Simulation summary

Al2CrTa3C2 (space group P3m1, #156), neutral V_Ta center (site 2 of 3), 32 atoms per supercell; HISS; density of states within about 0.4 eV of the Fermi energy: 0.262 states/eV per atom